{"compound": "clean Ru(0001)", "system": "surface Ru atom (bonded to 9 Ru, and to 2 C of the adsorbate; level with the adsorbate-free surface's top heavy atom; one of 3 alike) beside intact adsorbed NiCp2, surface concentration Γ = 0.99 nm⁻²", "method": "PBEsol ΔSCF on r2SCAN+rVV10 geometries", "remark": "its lab check passed, but had no case like this; partly dissociated, with a bond stretched by over 18%", "core-level Ru 3d5/2 binding energy (from the Fermi level, calibrated to one measured line) [eV]": 279.73, "core-level Ru 3d5/2 binding-energy shift (relative to the substrate's own line) [eV]": -0.26}
{"compound": "a-Ga-Zn-O (cation ratio Ga:Zn = 1:1)", "system": "Ga atom (bonded to 4 O; 2.88 Å from the defect) at an O vacancy holding one H (charge +1; as H on metal; the missing O was bonded to 1 Ga and 2 Zn; nearest metals Zn at 2.0 Å, Ga at 2.1 Å, Zn at 2.3 Å, Ga at 2.9 Å and Ga at 3.2 Å)", "method": "HSE06 on r2SCAN geometries", "remark": "such values missed their lab check; a learned potential made the glass", "quadrupole coupling C_Q of ⁷¹Ga [MHz]": 23.2}
{"compound": "HfO2:(Y,Ta) in the polar Pca2₁ phase, on 6.25% and 6.25% of cation sites respectively", "system": "(001) thin film, +2% epitaxial strain, one Hf28Y2Ta2O64 SQS supercell, lowest unconstrained path found for ferroelectric switching of 32 f.u.", "method": "HSE06 on r2SCAN+rVV10 geometries", "remark": "not checked against measurements; the path passes a structure below both polar states; its saddle is one of uniform reversal", "switching barrier [meV per formula unit]": 3.6}
{"compound": "Co substituting for Ni at the Σ3 (111)[1-10] symmetric tilt grain boundary in CsCl-type NiAl", "system": "7.04 solute atoms per nm²", "method": "r2SCAN + Landauer transport", "remark": "this method missed its lab check on pure metals' clean boundaries; what a magnetic solute adds depends strongly on the functional; the functionals differ on the solute's moment; may not be converged", "specific resistance added to the clean boundary's [fΩ m²]": 0.473, "specific resistance [fΩ m²]": 1.17, "mean electron reflection probability [%]": 55.9, "Landauer conductance per area [×10¹⁵ S/m²]": 0.4765}
{"compound": "a-In-Ga-O (cation ratio In:Ga = 1:2)", "system": "O atom (bonded to 1 In and 2 Ga; 3.56 Å from the defect) at an O vacancy holding two H (charge +2; as one H on metal and a hydroxyl; the missing O was bonded to 2 In and 1 Ga; nearest metals Ga at 1.9 Å, In at 2.3 Å, In at 2.4 Å, In at 3.4 Å and Ga at 3.5 Å)", "method": "LAK on r2SCAN geometries", "remark": "such values missed their lab check; a learned potential made the glass; includes a lasting rearrangement of the glass", "quadrupole coupling C_Q of ¹⁷O [MHz]": 5.09}
{"compound": "vanadium nitride (VN)", "space_group": "P-6m2", "system": "Ga replacing N, rich limits from the elemental reference phases or the onset of spontaneous vacancy formation, neglecting secondary compound phases", "method": "r²SCAN", "remark": "not checked against measurements", "solution energy (V-rich, Ga from bulk Ga) [eV]": 6.38, "solution energy (N-rich, Ga from bulk Ga) [eV]": 9.09}
{"compound": "Ir(100): SiH3OC(CH3)(CHC(CH3)(O))* -> SiH2OC(CH3)(CHC(CH3)(O))* + H*", "method": "rev-vdW-DF2", "remark": "it probably has a faster way to split; the saddle is mainly another motion than the bond's breaking", "Si-H distance in the transition state (breaking bond) [Å]": 1.49, "magnitude of the transition state's imaginary frequency (rigid slab) [cm-1]": 31, "net Bader charge on the adsorbate in the transition state [e]": -0.37, "zero-point correction to the forward barrier [eV]": -0.01}
{"compound": "single Ti atom adsorbed on monolayer WS2", "method": "HSE06+D3(BJ)//r2SCAN+rVV10", "remark": "the same calculation in r2SCAN+rVV10 missed its lab check on metal adatoms; the adatom is metastable, as it's lower once it enters or rearranges the surface", "adsorption energy from the free atom (negative if bound) [eV]": -1.838}
{"compound": "breakup of surface-bound HCOOH into adsorbed HCO and OH fragments on the (321) face of molybdenum already carrying 9.0 CO per square nanometer", "system": "periodic surface cell of 1.11 square nanometres", "method": "optB88-vdW//rev-vdW-DF2", "remark": "the same calculation in rev-vdW-DF2 missed its lab check on clean surfaces' barriers; the layer has a lower arrangement that the search missed; the barrier may be too high, as the path starts above the reactants' lowest state; the layer rearranges into a higher form than its reference, and a lower one may exist; the search may have missed a lower arrangement of the layer", "energy of the transition state less that on the clean surface, both relative to the gas [eV]": 0.55}
{"compound": "a-HfO2 functionalized with OH at 6.7 groups/nm²", "system": "C atom (in a molecule with no bond to the surface; bonded to 3 H and S) of intact adsorbed MeSO3H, surface concentration Γ = 0.84 nm⁻²", "method": "r2SCAN+rVV10", "remark": "one small patch, and a learned potential made the glass; at best metastable, as a reacted form is lower", "bond length C-H [Å]": 1.09, "bond length C-S [Å]": 1.77, "height above the adsorbate-free surface's top heavy atom [Å]": 0.1}
{"compound": "beta-Si3N4", "system": "N vacancy next to Al replacing Si, N site with Si coordination number 3 and average bond distance 1.74 Å, supercell moment 1 μB for charge -1, 0 μB for charge -2", "method": "HSE06 + one-dimensional multiphonon theory", "remark": "the pair isn't bound at some charges; other routes probably dominate; such values missed their lab check badly, and real capture can be far faster", "direct multiphonon capture cross-section at 300 K (electron capture at charge -1) [cm²]": 4e-22, "direct multiphonon capture cross-section at 150 K (electron capture at charge -1) [cm²]": 3.5e-23, "direct multiphonon capture cross-section at 450 K (electron capture at charge -1) [cm²]": 1.8e-21, "direct multiphonon capture coefficient at 300 K (electron capture at charge -1) [cm³/s]": 5.5e-15, "activation energy of the capture cross-section near 300 K (electron capture at charge -1) [eV]": 0.09}
{"compound": "bare Pt(111)", "system": "C atom (in CH3; bonded to 3 H, and to Pt of the surface; one of 2 alike) of reacted AlMe3 (split into CH3Al (on Pt) and 2 × CH3 (on Pt)), coverage 0.94 per nm²", "method": "RPBE ΔSCF on r2SCAN+rVV10 geometries", "remark": "not checked against measurements; other products may be lower", "core-level C 1s binding-energy shift (relative to C bonded to 3 H and Al in gaseous AlMe3, after adding the adsorbate-free surface's work function) [eV]": -0.87}
{"compound": "α-Al2O3", "space_group": "R-3c", "system": "Rh replacing Al, charge -3, spin 1/2, about C1 symmetry, nucleus: Al with 6 O at 1.77 to 2.04 Å, 3.02 Å from the atom with the most spin", "method": "r2SCAN on HSE06 geometries", "remark": "this charge is never the stable one", "quadrupole coupling eQVzz/h of ²⁷Al [MHz]": -6.87, "net spin on the atom (in its Voronoi cell) [electrons]": 0.001}
{"compound": "a-GeSe", "system": "reaction Ge-Se + NH3 → Ge-NH2 + H-Se of one molecule with one Ge-Se bond, single 2.5 Å bond picked for low TS energy, attacked Ge 2-fold coordinated by Se, leaving Se 2-fold coordinated by Ge, bond angle at that Se 93°", "method": "rev-vdW-DF2 on r2SCAN+rVV10 geometries", "remark": "not checked against measurements; a learned potential made the glass", "energy of the molecule beside the bond before it reacts (relative to the free gas and the empty glass) [eV]": -0.31}
{"compound": "single Si vacancy in the near-interface region of Si2N2O on (001)-oriented Si", "system": "distance to interface 2: 5.0 Å, within Si, site coordination: 4 Si, Fermi level: Si VBM, reference phase: Si", "method": "HSE06", "remark": "one site in one model; not checked against measurements", "formation energy (charge 0) [eV]": 3.26}
{"compound": "α-AlF3(01-12) with one added AlF3 unit", "system": "ligand transfer F* + AlCl(CH3)2 → Cl* + AlF(CH3)2, which hands Cl to the added Al atom (originally bonded to 5 F), 1.92 nm² cell", "method": "transition-state theory on r2SCAN+rVV10", "remark": "this method missed its lab check on barriers; a higher saddle may lie on the way; a more strongly bound state lies off this path; the barrier may be largely the molecule's release from another site; the products lie above the transition state", "log10 of the rate constant of crossing the barrier in s⁻¹ (from the adsorbed state, 150 °C)": -8.1, "log10 of the rate constant of crossing the barrier in s⁻¹ (from the adsorbed state, 250 °C)": -3.9, "log10 of the rate constant of crossing the barrier in s⁻¹ (from the adsorbed state, 350 °C)": -1.0}
{"compound": "the reaction SiH3Cl* → SiH3* + Cl* on Si-terminated tetragonal WSi2(112) precovered with 9.6 CO per nm²", "system": "1.24 nm² cell", "method": "harmonic transition-state theory on optB88-vdW//rev-vdW-DF2", "remark": "the same calculation in rev-vdW-DF2 missed its lab check on clean surfaces' barriers; the layer has a lower arrangement that the search missed; the surface itself rearranges; counts from the reactant's rearranged layer; the top may be too high, as its layer is in a higher form than the reactant's; the search may have missed a lower arrangement of the layer; may include a further rebuilding of the surface; the layer is metastable", "log10 of the reaction probability per collision from the gas (300 °C, if the layer doesn't block it)": -13.3}
{"compound": "gas-phase proton-transfer reaction SnH2(CH3)2 + H2 → SnH3(CH3) + CH4", "method": "transition-state theory with Eckart tunneling on ωB97M-V//ωB97X-D3(BJ)", "remark": "this method missed its lab check on rates", "log10 of the rate constant in cm³ molecule⁻¹ s⁻¹ (100 °C, high-pressure limit)": -48.9, "log10 of the rate constant in cm³ molecule⁻¹ s⁻¹ (200 °C, high-pressure limit)": -42.1, "log10 of the rate constant in cm³ molecule⁻¹ s⁻¹ (300 °C, high-pressure limit)": -37.0, "log10 of the rate constant in cm³ molecule⁻¹ s⁻¹ (400 °C, high-pressure limit)": -33.3}
{"compound": "gaseous GeF2(OH)2", "system": "name: difluorodihydroxygermane", "method": "binary-encounter-Bethe (BEB) theory on G0W0 levels//ωB97X-D3(BJ)", "remark": "not checked against measurements", "electron energy at the peak of the ionization cross section [eV]": 102}
{"compound": "p(2×2) asymmetric-dimer reconstruction of clean Ge(100)", "system": "C atom (bonded to 2 C and F; one of 2 alike) of intact adsorbed hexafluorobutadiene, surface concentration Γ = 0.78 nm⁻²", "method": "HSE06 ΔSCF on r2SCAN+rVV10 geometries", "remark": "not checked against measurements; less sure, as electrons probably drifted into a level that the hole pulls down", "core-level C 1s binding-energy shift (relative to C bonded to 2 C and F in gaseous C4F6) [eV]": -2.63}
{"compound": "SiH3I(ads) → SiH2I(ads) + H(ads) on Si-terminated Mo5Si3(110)", "method": "RPBE//rev-vdW-DF2", "remark": "not checked against measurements", "reaction energy (each species adsorbed separately) [eV]": -0.76}
{"compound": "amorphous In-Ga-Zn oxide (In:Ga:Zn = 5:1:3)", "system": "In atom (bonded to 5 O; 3.99 Å from the defect) (the higher in shift of 2 such) at an O vacancy holding two H (charge 0; as two H on metals; the missing O was bonded to 2 In and 2 Zn; nearest metals In at 2.1 Å, Zn at 2.3 Å, In at 2.4 Å, Zn at 2.6 Å and Zn at 3.7 Å)", "method": "r²SCAN", "remark": "not checked against measurements; a learned potential made the glass; with the core hole its sign may differ", "initial-state In 1s binding-energy shift (relative to its element's mean in the defect-free film) [eV]": 0.06, "initial-state In 1s binding-energy shift (relative to the same atom without the defect) [eV]": -0.02}
{"compound": "beta-Ga2O3", "space_group": "C2/m", "system": "Zn replacing Ga next to F replacing O, charge 0, O position with CN 3 and d(O–Ga) = 1.84–1.94 Å, plus Ga position with CN 4 and d(Ga–O) = 1.84–1.87 Å", "method": "r²SCAN", "Bader charge of O (mean over 2 atoms 2.3 Å from the defect's centre) [e]": -1.29, "Bader charge of O (one atom 2.5 Å from the defect's centre) [e]": -1.29, "Bader charge of Ga (mean over 2 atoms 2.8 Å from the defect's centre) [e]": 2.01, "Bader charge of O (mean over 2 atoms 3.1 Å from the defect's centre) [e]": -1.29, "Bader charge of Ga (mean over 2 atoms 3.1 Å from the defect's centre) [e]": 1.91, "Bader charge of O (mean over 2 atoms 3.2 Å from the defect's centre) [e]": -1.30}
{"compound": "reaction Ni(iPr-dad)2* → Ni(CH3CH(CH3)NCHCHNC(CH3)CH3)(iPr-dad)* + H* on Ni(111)", "system": "iPr-dad: 1,4-diisopropyl-1,4-diazabutadiene", "method": "harmonic transition-state theory on r2SCAN+rVV10//rev-vdW-DF2", "remark": "the same calculation in rev-vdW-DF2 missed its lab check on barriers; its magnetic state may differ from rev-vdW-DF2's; close to its periodic image, so may depend on the cell's size; the barrier may be far too high, as the path may not begin at the reactant's lowest pose", "log10 of the backward rate constant in s⁻¹ (300 °C, per site at unit coverages)": -1.0}
{"compound": "Ta at the Σ5 (210)[001] symmetric tilt grain boundary in bcc W", "system": "taking the place of tungsten atoms, 1.11 solute atoms per square nanometre", "method": "r2SCAN + Landauer transport", "remark": "this method missed its lab check on pure metals' clean boundaries; may not be converged", "specific resistance added to the clean boundary's [fΩ m²]": -0.020, "specific resistance [fΩ m²]": 1.40, "mean electron reflection probability [%]": 54.4, "Landauer conductance per area [×10¹⁵ S/m²]": 0.3887}
{"compound": "amorphous In-Ga-Zn oxide (In:Ga:Zn = 3:1:1)", "system": "Zn atom (bonded to 4 O; 2.66 Å from the defect) at an O vacancy (charge 0; the missing O was bonded to 1 In and 2 Ga; nearest metals In at 1.5 Å, Ga at 1.6 Å, Ga at 2.4 Å, Zn at 2.7 Å and In at 3.4 Å)", "method": "HSE06 on r2SCAN geometries", "remark": "such values missed their lab check; a learned potential made the glass", "quadrupole coupling C_Q of ⁶⁷Zn [MHz]": -15.8}
{"compound": "amorphous InGaZnO_x (In/Ga/Zn molar ratio 2/1/3)", "system": "O atom (bonded to 3 In and 1 Zn at 1.94 to 2.29 Å), defect-free, melt-quenched sample 6", "method": "r²SCAN", "remark": "such values missed their lab check; a learned potential made the glass", "quadrupole coupling C_Q of ¹⁷O [MHz]": 3.44, "field-gradient asymmetry η": 0.35}
{"compound": "O at an interstitial site in low-density amorphous InGaZnO4, ρ = 5.53 g cm⁻³", "system": "charge -1, with O bonded to Zn at 1.92 Å, Ga at 2.03 Å, In at 2.62 Å", "method": "r²SCAN", "remark": "a learned potential made the glass", "Bader charge of that O [e]": -0.83}
{"compound": "aqueous cleavage of the Zn-O bond of Zn(OH)(H2O)2-OIn(OH)2(H2O) (a cluster model of an oxide of In, Ga, Zn or Sn, such as IGZO or ITO) by acid hydrolysis with H3O⁺", "system": "reactants plus 3 explicit H2O, etchant conc. 1 M, hydrolysis route", "method": "LC-ωPBE-D3(BJ)/SMD//B3LYP-D4", "remark": "this method missed its lab check; the change with temperature is unreliable; the metal has fewer neighbors than in many solids, so may react far more easily than its film; the metal may hold too few waters; ωB97M-V's barriers on metals are below measured ones; forms with a further bridge, which can be much lower, were left out", "log10 of the Eyring rate per bond in s⁻¹ (80 °C, 1 mol/L of etchant)": 8.8, "log10 of the Eyring rate per bond in s⁻¹ (160 °C, 1 mol/L of etchant)": 9.4}
{"compound": "Nb3Al", "space_group": "Pm-3n", "system": "free-standing 0.63 nm diameter [111] nanowire, 16 atoms per repeat, as Al4Nb12", "method": "PBEsol + non-self-consistent spin-orbit coupling on rescaled r2SCAN geometries", "remark": "partly reconstructed from the ideal cut; functionals differ widely on its moments; its moments gain little, and may vanish with more k-points", "density of states at the Fermi level (broadened, with the Fermi level inside its gap) [states/(eV atom)]": 0.391}
{"compound": "clean Al(111)", "system": "ordered monolayer of the thiol C12H23F3S (R-SH → RS* + ½ H2, R = 12,12,12-trifluorododecyl), grafting density 3.63 molecules/nm², 1 per simulation cell", "method": "optB88-vdW on rev-vdW-DF2 geometries", "remark": "this kind of calculation missed its lab check; such changes were mostly too negative; noisy by about 0.05 eV; a thicker slab binds a little more weakly", "change in work function on coating [eV]": 0.26}
{"compound": "tantalum nitride (Ta2N)", "space_group": "P-3m1", "system": "suspended 1.08 nm diameter [2-1-10]-oriented nanowire, Ta14N7 per period, 21 atoms in total", "method": "r²SCAN", "remark": "this method missed its lab check on elements' work functions; magnetic here, unlike the bulk, perhaps spuriously", "work function [eV]": 4.21}